triclinic SnGeSi₂O₈ [P1] was studied in GGA-PBE, where its formation energy referenced to the C2 phases of GeSiO₄ and SnSiO₄ equals -5.638 meV atom⁻¹ and its maximum zone-centre phonon frequency ω_max of the modelled cell equals 1054 cm-1.